Calculations on SiBr$_{3}$I on a tetragonal MoSi$_{2}$(110) surface terminated by both Mo and Si atoms with rev-vdW-DF2 yield a minimum Si-Si bond length between adsorbate and surface of 2.55 Å, a d(Br_ads–Mo_surf), shortest of 2.66 Å, a d(I_ads–Mo_surf), shortest of 2.83 Å, a largest Br-Si bond length inside the adsorbate of 2.54 Å and an internal Si-I bond length of the adsorbate of 2.75 Å.